formula	theory	remark	reaction energy (each species adsorbed separately) [eV]
the reaction cyclo[C(C(CH2)2)CHCHC(CH3)CHCH]* + O* → cyclo[C(C(CH2)2)CCHC(CH3)CHCH]* + OH* on Ru(10-15)	rev-vdW-DF2	not checked against measurements	0.24